Simulation summary

* amorphous InGaZnO<sub>4</sub> with a low mass density of 4.75 g cm⁻³, O atom (bonded to 1 In, 1 Ga and 1 Zn; 3.59 Å from the defect) at an O vacancy holding one H (charge -1; as H on metal; the missing O was bonded to 3 In; nearest metals In at 2.0 Å, In at 2.6 Å, In at 2.9 Å, Zn at 3.1 Å and In at 3.6 Å): DFT-r2SCAN (remark: not checked against measurements; a learned potential made the glass; metals trap two of the electrons, and in HSE06 such forms are almost never as stable as charge +1; without the cell's charged background, about 0.2 eV higher per unit of positive charge; with the core hole its sign may differ) initial-state O 1s core-level shift (CLS) from the mean O binding energy in the defect-free film -0.07 eV, initial-state O 1s core-level shift (CLS) from the same atom's binding energy in the pristine structure 0.02 eV